First-principles data

tetragonal (P42/nmc) Hf0.5Zr0.5O2 with Sc on 3.12% of the cation sites and P on 3.12% of the cation sites, stress-free, one quasi-random Hf15Zr15ScPO64 cell by DFT (LDA) (remark: not checked against measurements) -> min(a_pc, b_pc, c_pc) 5.017 Å, intermediate pseudocubic lattice parameter 5.018 Å, length of the longest pseudocubic cell edge 5.091 Å
Sn-doped monoclinic ZrO₂ (P21/c) with 3.12% of cation sites substituted, fully relaxed Zr₃₁SnO₆₄ supercell, one special quasi-random structure by DFT-PBEsol (remark: not checked against measurements) -> min(a_pc, b_pc, c_pc) 5.127 Å, intermediate pseudocubic lattice parameter 5.207 Å, length of the longest pseudocubic cell edge 5.299 Å
HfO₂:La,Al (antipolar Pbca, La = 3.12% of cations, Al = 3.12% of cations, compensating V_O = 1.56% of O sites), fully relaxed Hf₃₀LaAlO₆₃ supercell, one special quasi-random structure by DFT-r2SCAN (remark: not checked against measurements) -> min(a_pc, b_pc, c_pc) 5.007 Å, intermediate pseudocubic lattice parameter 5.071 Å, length of the longest pseudocubic cell edge 5.226 Å
vacancy-compensated La-doped Hf₀.₅Zr₀.₅O₂ in the antipolar Pbca structure, 6.25% La on cation sites, 1.56% V_O on O sites, ε_xx = ε_yy = +1% referred to the polar phase's (111) plane, this phase's own lowest-energy orientation, one SQS realization, Hf₁₅Zr₁₅La₂O₆₃ by r2SCAN+rVV10 (remark: not checked against measurements) -> min(a_pc, b_pc, c_pc) 5.065 Å, intermediate pseudocubic lattice parameter 5.123 Å, length of the longest pseudocubic cell edge 5.290 Å
monoclinic (P21/c) HfO2 with Y on 9.38% of the cation sites and P on 9.38% of the cation sites, stress-free, one quasi-random Hf26Y3P3O64 cell by DFT (LDA) (remark: not checked against measurements) -> min(a_pc, b_pc, c_pc) 5.110 Å, intermediate pseudocubic lattice parameter 5.139 Å, length of the longest pseudocubic cell edge 5.305 Å
Ge-doped monoclinic Hf₀.₅Zr₀.₅O₂ (P21/c) with 3.12% of cation sites substituted, fully relaxed Zr₁₆Hf₁₅GeO₆₄ supercell, one special quasi-random structure by r2SCAN+rVV10 (remark: not checked against measurements) -> min(a_pc, b_pc, c_pc) 5.105 Å, intermediate pseudocubic lattice parameter 5.180 Å, length of the longest pseudocubic cell edge 5.297 Å
vacancy-compensated Fe-doped Hf₀.₅Zr₀.₅O₂ in the antipolar Pbca structure, 12.5% Fe on cation sites, 3.12% V_O on O sites, fully relaxed Hf₁₄Zr₁₄Fe₄O₆₂ supercell, one special quasi-random structure by r2SCAN+rVV10 (remark: not checked against measurements) -> min(a_pc, b_pc, c_pc) 5.016 Å, intermediate pseudocubic lattice parameter 5.029 Å, length of the longest pseudocubic cell edge 5.201 Å
vacancy-compensated Er-doped ZrO₂ in the antipolar Pbca structure, 6.25% Er on cation sites, 1.56% V_O on O sites, fully relaxed Zr₃₀Er₂O₆₃ supercell, one special quasi-random structure by DFT (LDA) (remark: not checked against measurements) -> min(a_pc, b_pc, c_pc) 5.001 Å, intermediate pseudocubic lattice parameter 5.057 Å, length of the longest pseudocubic cell edge 5.219 Å